Calculated properties

Q: What does HISS give for copper substituting for gallium near the interface of amorphous Al₂O₃ on amorphous InGaZnO₄ (1.9 Å into the amorphous InGaZnO4 from interface 1) (remark: one site in one model; a metastable level in HSE06; includes a wider rearrangement of the stack; its depth differs with its charge; the same calculation in HSE06 missed its lab check)?
A: The (+2/+1) charge transition level above the a-InGaZnO₄ VBM is 1.58 eV and the (+1/0) charge transition level above the a-InGaZnO₄ VBM is 2.01 eV.